r2SCAN molecular dynamics run on Si2N2O, recoiling Si atom, sinoite structure, axes c < b < a, bonded to 3 N and 1 O, 200-atom cell at 0 K, kicked along [0.4 -1 0.14], 32° from pointing at a bonded neighbour, on a line that passes 0.5 Å from the Si atom 3.0 Å ahead (remark: not checked against measurements) finished: stored defect energy after relaxation (56.3 eV PKA) = 4.91 eV, stored defect energy after relaxation (61.6 eV PKA) = 15.74 eV